Calculated properties

| Crystal | Space group | System | Method | Result | experimental value |
|---|---|---|---|---|---|
| hexagonal NiSe | - | - | SevenNet-0 (machine-learned potential) | E_f -0.24 eV atom⁻¹ | NiSe (phase not stated): formation enthalpy = -14.7 kcal/mol (precipitated) |
| TaSn2Se6 | P-3m1 | same cell size and shape as VSn2Se6 | PBE+D3(BJ) | N(E) within ~0.2 eV of E_F 0.264 states/eV per atom | - |